| compound | symmetry | functional | result |
|---|---|---|---|
| ScYF6 | Imma | PBE | magnetization M 0.00 Bohr magnetons per atom |
| SnP2O6Cl2 | P-3 | r2SCAN+rVV10 | calculated band gap 5.06 eV |